Simulation summary

crystal, system, method, mean length of its Cu-Cu bonds to the surface (before the kick) [Å], copper–fluorine bond length to the surface before the kick [Å], mean length of its F-Cu bonds to the surface (before the kick) [Å], Cu-F bond length within the group (before the kick) [Å], net Bader charge on the group before the kick [e], q_Bader of the kicked Cu (before the kick) [e]
F/Cu(111) at a coverage of 9.1 atoms/nm², "recoil ejection of CuF from the surface, kick along the outward normal to the group CuF as a whole with ligands that it shared with its neighbours, which has 9 Cu-Cu, 1 Cu-F and 2 F-Cu bonds to the surface and whose Cu lies 1.33 Å below the highest atom, 0.66 nm² cell at 0 K", r²SCAN, 2.55, 2.12, 2.00, 2.12, -0.30, 0.37